Calculated properties

diffusion Monte Carlo on cohesion (with LDA's fixed nodes) run on alpha-GeTe [R3m] finished: cohesive energy E_coh from diffusion quantum Monte Carlo = 3.06 eV per atom; vs expt.: cohesive energy 589 kJ/mol (heats of formation)